First-principles data

Crystal & Space group & Theory & Average volume per atom [Å³/atom] \\
\hline
Hf2 Nb1 Si4 Ti1 & Pmmm, #47 & GGA-PBE & 16 \\